Simulation summary

Formula  Space group  System  Method  Formation energy per atom [eV per atom]
Ca2HfTiO6  P21/c, no. 14  -  DFT-r2SCAN  -3.54
W3CoGa2C  Fd-3m  -  DFT-PBEsol  -0.13
La3Sb2Se3  P4/nmm  no spin  DFT-r2SCAN  -1.88
LiCuAl2Se4  P2221, no. 17  -  r²SCAN+rVV10  -0.99
beta-NaFeO2-type magnesium tin nitride  -  -  DFT-r2SCAN  -0.50
TiMo3Te8  P-3m1, no. 164  -  r²SCAN+D4  -0.40
AlB2-type ThNi2  -  -  DFT-r2SCAN  -0.37
Tb7FeI12  R-3, no. 148  -  r²SCAN+rVV10  -1.38